Calculated properties

| compound | case | theory | remark | relative energy (enthalpy) vs. AbC AcB stacking [meV per unit cell] | van der Waals gap (distance between facing atomic planes) [Å] |
|---|---|---|---|---|---|
| stack of two oppositely oriented HfS<sub>2</sub> monolayers halfway between the AbC AcB and AbC BaC arrangements | 2 GPa out-of-plane compression, bottom-to-top site notation, anions capitalized | rev-vdW-DF2 | not checked against measurements; sensitive to the choice of valence shells | 22.57 | 2.874 |
| stack of two oppositely oriented SnS<sub>2</sub> monolayers halfway between the AbC AcB and AbC BaC arrangements | 1 GPa out-of-plane compression, bottom-to-top site notation, anions capitalized | rev-vdW-DF2 | not checked against measurements; sensitive to the choice of valence shells | 29.56 | 2.914 |